Mg5Al9 in R-3m by SG4 → density of states within about 0.4 eV of the Fermi level 0.416 states/eV per atom
CaIn2PbBr6 in R3, No. 146 by HSE06 hybrid DFT → hole mass (harmonic mean over directions) 2.740 m_e
Na2AcBiSe4 in P2/m, No. 10 by r2SCAN meta-GGA → lattice constant a 7.451 Å, lattice constant b 4.362 Å, lattice constant c 7.525 Å
MgCdSTe in I212121 by PBEsol+D3(BJ) → theoretical widest gap near the Fermi level 1.252 eV, theoretical gap between filled and empty levels 1.252 eV
Mn3Fe2Co2 in R-3m, No. 166, (11-20) slab, 3.6 Å film by HSE06 hybrid DFT (remark: doubtful) → work function 3.6 eV
LiSn3BiTe5, (11-20) film, about 9 Å thick (on the ordered crystal's own axes), with Pb for the outermost Sn by r2SCAN meta-GGA → theoretical smallest direct gap 0.683 eV
Sc5Ir3 in P6_3/mcm, No. 193, neutral Sc on the Ir site, 32-atom cell, Sc-rich by r2SCAN+SOC (remark: doubtful: it includes the strain energy of another functional's geometry) → formation energy 1.0 eV
La2IrPd in Fm-3m, No. 225, (110) slab, 7.6 Å film by GGA-PBEsol (remark: doubtful) → density of states within about 0.2 eV of the Fermi level 0.583 states/eV per atom
Ni5Ge in C2/m, (100) surface, 11.0 Å film by HSE06 hybrid DFT (remark: doubtful: the run may have ended in a false, metastable or unconverged electronic or spin state) → magnetic moment 0.5 μB per atom
CsK2ScP2O8 in P-3m1, Sr substituting for K, 1 in 4 by r2SCAN meta-GGA (remark: doubtful) → net spin moment of the cell 0.440 μB, largest spin moment on one atom 0.445 μB
Ti2V3C4 in C2/m, No. 12, (001) slab, 6.3 Å film by r2SCAN meta-GGA → work function 3.1 eV
Hf2TiSe4Te2 in Cm, sheet, 1 layer by rVV10 → density of states within about 0.2 eV of the Fermi level 0.299 states/eV per atom
ordered PdTe0.5SeS0.5 in P2_1, No. 4, (100) slab, 18.3 Å film by GGA-PBEsol → mean distance to the nearest neighbour 2.386 Å, distance between the film's outermost nuclei 17.04 Å, shortest distance between two atoms 2.236 Å
Au2Zn2In in I4/mmm, No. 139, neutral In vacancy, 25-atom cell by GGA-PBEsol → density of states within about 0.4 eV of the Fermi level 0.303 states/eV per atom
CaHgBr2 in R-3m, No. 166, (11-20) slab, 6.2 Å film by r2SCAN+SOC → electron affinity 2.0 eV
delafossite copper gallium oxide in R-3m, No. 166, (10-10) slab, 6.0 Å film by DFT-LDA → work function 6.2 eV
K4OBr2 in I4/mmm, neutral K interstitial, 35-atom cell, from the pure elements by LAK (remark: doubtful: it includes the strain energy of another functional's geometry) → formation energy 1.2 eV
La4SbTe7 in P-4m2, No. 115, neutral La vacancy (next to 9 Te), 24-atom cell by HSE06 hybrid DFT (remark: doubtful) → density of states within about 0.4 eV of the Fermi level 0.309 states/eV per atom
ordered CuBS0.5Se1.5 in C2, No. 5, As substitutional on S, 1 in 4 by r2SCAN+D4 (remark: doubtful: the moment doesn't fit the electron count, so bands are partly filled on this k-mesh) → theoretical widest gap near the Fermi level 1.329 eV, theoretical gap between filled and empty levels 0.000 eV
hcp Ni in P63/mmc by OFR2 → density of states within about 0.4 eV of the Fermi level 1.616 states/eV per atom, spin polarisation near the Fermi level -72.54 %, largest spin moment on one atom 0.637 μB; vs observed: Ni (fcc, Fm-3m): ordered moment = 0.6 μB (for Ni, 0 K, neutron diffraction)
Pb2CdO2Cl2 in C2/m by HSE06 hybrid DFT → theoretical band gap 3.4 eV
YFeF6 in Fm-3m, No. 225, (110) slab, 8.7 Å film by HISS → theoretical band gap 2.3 eV
ordered Sn0.375Ge0.625Se0.625Te0.375 in Cm, No. 8, As substitutional on Se (site 1 of 4), 1 in 10 by DFT-LDA (remark: doubtful: it includes the strain energy of another functional's geometry) → substitution energy 1.1 eV
Ca2MnSnSe4 in P2/m, No. 10, neutral O interstitial, 32-atom cell by HSE06 hybrid DFT → largest shift of a host atom 0.577 Å